When the (110) face of NaCl-type lanthanum monosulfide (outermost layer LaS, subsurface LaS) is calculated with r2SCAN+rVV10, the outer atoms move out from slab middle (La) is -0.18 Å and the outer atoms move out from slab middle (S) is 0.04 Å.
We ran DFT-r2SCAN on the (111) face of Ti(AsO4)F (C2/c, #15) (outermost layer O, subsurface F and AsO) and found that its outer atoms move out from slab middle (O) is 0.41 Å.
We ran DFT-r2SCAN on the (010) face of YAlGe (Cmcm, #63) (outermost layer Y, subsurface Ge) and found that its outer atoms move out from slab middle (Y) is -0.24 Å.
We ran r2SCAN+rVV10 on the (010) face of C16H20Cl2FeMnN6O2 (P-1, #2) (outermost layer H, subsurface N) and found that its outer atoms move out from slab middle (H) is 0.05 Å.
We ran DFT-r2SCAN on the (111) face of AlNbO4 (aluminium niobate) (P2/c, #13) (outermost layer O, subsurface O and O) and found that its outer atoms move out from slab middle (O) is -0.05 Å.
We ran DFT-r2SCAN on the (100) face of AlVO4 (aluminum orthovanadate) (C2/m, #12) (outermost layer O, subsurface V) and found that its outer atoms move out from slab middle (O) is -0.14 Å.
When the (010) face of Sr2ZrO4 (Pbam, #55) (outermost layer SrO, subsurface O) is calculated with DFT-r2SCAN, the outer atoms move out from slab middle (Sr) is -0.20 Å and the outer atoms move out from slab middle (O) is -0.10 Å.
When the (100) face of In4SbAs3 (P-43m, #215) (outermost layer half a plane of SbAs, subsurface 2 In) is calculated with r2SCAN+rVV10, the outer atoms move out from slab middle (Sb) is 0.17 Å and the outer atoms move out from slab middle (As) is -0.04 Å.
We ran DFT-r2SCAN on the (010) surface of NiGe (C2/m) (ending in NiGe over NiGe) and found that its outer atoms move out from slab middle (Ni) is -0.13 Å and its outer atoms move out from slab middle (Ge) is 0.12 Å.
We ran DFT-r2SCAN on the (0001) face of T2-MgAl2C2 (outermost layer Al, subsurface C) and found that its outer atoms move out from slab middle (Al) is -0.02 Å.
When the (010) face of Ba2Si5N8 (Pmn21, #31) (outermost layer Si, subsurface 2 N) is calculated with DFT-r2SCAN, the outer atoms move out from slab middle (Si) is -0.05 Å.
We ran r2SCAN+U on the (010) face of Sr2Co(PO4)2 (P21/c, #14) (outermost layer Sr, subsurface O) and found that its outer atoms move out from slab middle (Sr) is -0.36 Å.